| Formula | Symmetry | Case | Method | Remark | γ_surf [J/m2] |
|---|---|---|---|---|---|
| BeSiSb2 (102) | I-42d | - | DFT (r2SCAN) | - | 0.8 |
| Ta2V3Ge (20-23) | P63/mmc | - | DFT (r2SCAN) | - | 2.7 |
| fluorite-type SrCl2 | Fm-3m | (331) surface | DFT (r2SCAN) | - | 0.3 |
| ordered Ba0.5Sr0.5ZrO3 (110) | P4/mmm | - | DFT (r2SCAN) | - | 1.3 |
| Bi2O2Te | I4/mmm | (001) surface | r²SCAN+rVV10 | - | 0.7 |
| Sc3N2S | P-3m1 | (10-13) surface | r²SCAN+rVV10 | - | 1.5 |
| Ag2HgSiSe2S2 (230) | Pmn21 | - | r²SCAN+rVV10 | perhaps lowered by a distortion | 0.3 |
| quaternary Heusler TiFeCoAl (110) | - | no spin | DFT (r2SCAN) | - | 3.0 |